## Nb₆CsS₈ in P-6
PBEsol results
density ρ: 5.80 g/cc
DOS at the Fermi level: 0.19 per eV per atom